First-principles data

[LAK on r2SCAN geometries] amorphous InGaZnO4 (cooled at 270 K/ps), O atom (bonded to 2 In and 2 Zn; 3.23 Å from the defect) at an O vacancy holding two H (charge +2; as one H on metal and a hydroxyl; the missing O was bonded to 2 Ga and 1 Zn; nearest metals Ga at 1.8 Å, Zn at 1.9 Å, Ga at 2.4 Å, In at 2.8 Å and Zn at 3.6 Å) (remark: such values missed their lab check; a learned potential made the glass; includes a lasting rearrangement of the glass): quadrupole coupling C_Q of ¹⁷O = -2.25 MHz
[DFT-r2SCAN] a-In2O3, O atom (bonded to 4 In; 3.35 Å from the defect) at interstitial H (charge +1; as a hydroxyl; nearest metals In at 2.6 Å, In at 2.6 Å, In at 2.6 Å, In at 3.1 Å and In at 3.5 Å) (remark: such values missed their lab check; a learned potential made the glass): quadrupole coupling C_Q of ¹⁷O = 2.12 MHz, field-gradient asymmetry η = 0.75